Ga<sub>2</sub>RuMnLa<sub>2</sub> [No. 115]
functional: r2SCAN
energy of formation: -0.5 eV per atom